crystal; symmetry; method; V/N [Å³/atom]
hexagonal NiZr₅As₃; P6₃/mcm; r2SCAN; 18.1